* AlIn₃N₄O₄Zn₄ [P1]: HSE06 (remark: doubtful: it includes the strain energy of another functional's geometry) mixing energy relative to ZnAlNO and ZnInNO in the Pca21 structure 14.01 meV per atom